Calculated properties

At the r2SCAN+rVV10 level, triclinic C12H12N2O2 [P-1] (P = 3 GPa) shows an orientationally averaged effective hole mass (harmonic average) of 2.652 m0.